[r²SCAN] trigonal Al2B6N5P3 [P3m1], uniaxial [1-100] strain of +2%, laterally clamped: photon energy at which the absorption coefficient reaches 10 μm⁻¹ = 3.720 eV, reflectance (589 nm) = 21.33 %, real part of the complex refractive index at 589 nm = 2.716, optical extinction coefficient at a wavelength of 589 nm = 0.021, real part of the complex refractive index at 193 nm = 3.136, optical extinction coefficient at a wavelength of 193 nm = 1.414
[r²SCAN+rVV10] MgCd2Zn2O5 [I-4m2], +1.6% biaxial strain in the (001) plane: photon energy at which the absorption coefficient reaches 10 μm⁻¹ = 2.567 eV, reflectance (589 nm) = 13.08 %, real part of the complex refractive index at 589 nm = 2.044, optical extinction coefficient at a wavelength of 589 nm = 0.374, real part of the complex refractive index at 193 nm = 1.920, optical extinction coefficient at a wavelength of 193 nm = 0.560